Crystal & Symmetry & Case & Theory & Result \\
\hline
Ta2N (tantalum heminitride) & P-3m1 & randomly distributed substitutional S on N sites, 12.1 per 100 lattice sites, or 36% of the N sites & PBEsol & typical distance from S to the nearest S 3.06 Å; typical distance from S to the nearest N 3.19 Å; typical distance from S to the nearest Ta 2.37 Å; typical distance from N to the nearest N 3.10 Å; typical distance from N to the nearest Ta 2.16 Å; typical distance from Ta to the nearest Ta 2.86 Å \\
RuAl (ruthenium monoaluminide) & Pm-3m & randomly distributed substitutional S on Al sites, 2.8 per 100 lattice sites, or 6% of the Al sites & PBEsol & typical distance from S to the nearest S 4.76 Å; typical distance from S to the nearest Al 2.98 Å; typical distance from S to the nearest Ru 2.37 Å; typical distance from Al to the nearest Al 2.89 Å; typical distance from Al to the nearest Ru 2.56 Å; typical distance from Ru to the nearest Ru 2.94 Å \\